Crystal, Space group, Functional, Transverse speed of sound in a polycrystal [km/s], Elastic Debye temperature [K], lab value
ordered SrS0.8Se0.2, C2/m, DFT (PBEsol), 2.910, 319.2, -
B4P2AsSb, P-4m2, GFN1-xTB (tight binding), 4.931, 683.0, -
InAl6P7, R3m, DFT (PBEsol), 3.946, 473.6, -
ordered Cs0.5Rb1.5N3I, P4, DFT (PBEsol), 1.565, 173.4, -
TaNb7Pt4, I4mm, PET-OMat-S (machine-learned potential), 2.019, 261.1, -
SnThK2Se3S, Pm, PET-MAD-S 1.6+D3(BJ) (machine-learned potential), 2.236, 237.9, -
CdCa3O4, Pm-3m, MACE-MPA-0 (machine-learned potential), 3.881, 532.2, -
ordered In0.6Al0.4P0.4As0.6, R3m, DFT (PBEsol), 2.672, 304.0, -
ordered LiTlS0.5Te1.5, C2, DFT (PBEsol), 1.348, 144.1, -
MgF2, Pa-3, DFT (PBEsol), 4.168, 640.2, "MgF2 (rutile, P42/mnm): transverse speed of sound 4.164 km/s (polycrystal, 298 K, ultrasonic pulse); MgF2 (tetragonal, P42/mnm): Debye temperature 535 K (single crystal)"
ordered In0.25Ga0.25Al0.5N, Amm2, r2SCAN meta-GGA, 4.370, 635.0, -
Hg2CdBeTe4, I-4, PET-OMat-S (machine-learned potential), 1.613, 168.2, -
InMg3Pt2, Pn-3m, PET-OMat-S (machine-learned potential), 1.587, 192.9, -
ordered CaAuAs0.75P0.25, Fmm2, PET-OMAD-S (machine-learned potential), 1.979, 236.1, -
V2ScYO8, I-4m2, DFT (PBEsol), 3.583, 517.5, -
In2NaI3, Immm, DFT-LDA, 1.120, 114.4, -
ordered In0.625Al0.375P, R3m, DFT (PBEsol), 3.010, 349.2, -
ordered AgIn0.5Al0.5SSe, C2, DFT (PBEsol), 1.797, 209.9, -
HfSiGe2O8, Pmmm, DFT (PBEsol), 4.282, 660.4, -
NbTaBa2O7, Cm, DFT (PBEsol), 1.767, 218.3, -
ordered Mg0.5Cd0.25Zn0.25Se, Cm, MACE-MPA-0 (machine-learned potential), 2.064, 229.4, -
ordered Sc0.4Ga0.6N, Imm2, DFT (PBEsol), 3.615, 520.5, -
Co9Al2Ga, Immm, SevenNet-0 (machine-learned potential), 2.683, 400.9, -
Sn2Ga4PtPdCa2, Amm2, PET-OMat-S (machine-learned potential), 1.820, 217.4, -